Calculated properties

Task: estimate the PBEsol on HSE06 geometries result for B on Si's site next to a vacancy of Si in diamond cubic Si (Fd-3m) (charge -1, spin 1, about C3v symmetry, nucleus: B with 3 Si at 2.04 Å, part of the defect, 4.16 Å from the atom with the most spin).
Answer: isotropic ¹¹B hyperfine coupling a -0.27 MHz, axial ¹¹B hyperfine coupling b (A∥ = a + 2b) -0.27 MHz, quadrupole coupling eQVzz/h of ¹¹B 3.57 MHz and net spin on the atom (in its Voronoi cell) 0.006 electrons

Q: What does r2SCAN on HSE06 geometries give for the B-O pair (B_C–O_i) in 4H-CSi (4H polytype, charge +2, spin 1/2, on the quasi-cubic site of C, about Cs symmetry, nucleus: B with 1 O at 1.32 Å and 2 Si at 1.96 Å, part of the defect and with the most spin) (remark: in a test radical the isotropic part was over 25% off the all-electron value)?
A: The isotropic ¹¹B hyperfine coupling a is 6.54 MHz and the axial ¹¹B hyperfine coupling b (A∥ = a + 2b) is 24.9 MHz.

Task: estimate the r2SCAN on HSE06 geometries result for a C-for-N substitution (CN) in cubic BN (charge 0, spin 1/2, about C3v symmetry, nucleus: B with 4 N at 1.56 to 1.58 Å, 4.03 Å from the atom with the most spin, mean of 3 alike) (remark: in a test radical the isotropic part was over 25% off the all-electron value).
Answer: isotropic ¹¹B hyperfine coupling a 3.33 MHz and axial ¹¹B hyperfine coupling b (A∥ = a + 2b) 1.78 MHz

Task: estimate the HSE06 hybrid DFT result for B on Si's site next to B on Si's site in alpha-quartz SiO2 (P3221) (charge -1, spin 1/2, about C1 symmetry, nucleus: B with 4 O at 1.42 to 1.61 Å, part of the defect, 1.61 Å from the atom with the most spin) (remark: in a test radical the isotropic part was over 25% off the all-electron value).
Answer: isotropic ¹¹B hyperfine coupling a -13.8 MHz and axial ¹¹B hyperfine coupling b (A∥ = a + 2b) 3.07 MHz

Task: estimate the HSE06 hybrid DFT result for the B-H pair (B_Si–H_i) in sinoite (N2OSi2) (charge +1, spin 1/2, about C1 symmetry, nucleus: B with 1 O at 1.43 Å and 3 N at 1.52 to 1.70 Å, part of the defect, 1.64 Å from the atom with the most spin) (remark: in a test radical the isotropic part was over 25% off the all-electron value).
Answer: isotropic ¹¹B hyperfine coupling a -16.1 MHz and axial ¹¹B hyperfine coupling b (A∥ = a + 2b) 1.91 MHz

Task: estimate the r2SCAN on HSE06 geometries result for B on Ga's site next to a vacancy of Ga in wurtzite GaN (P63mc) (charge -2, spin 1/2, about C1 symmetry, nucleus: B with 4 N at 1.60 to 1.66 Å, part of the defect, 1.6 Å from the atom with the most spin) (remark: in a test radical the isotropic part was over 25% off the all-electron value).
Answer: isotropic ¹¹B hyperfine coupling a -25.8 MHz and axial ¹¹B hyperfine coupling b (A∥ = a + 2b) 2.61 MHz